DFT results

HSE06 gives I5TlZn2 (space group C2, #5) an average Tl-site bond length (14 nearest neighbors) of 4.476 Å.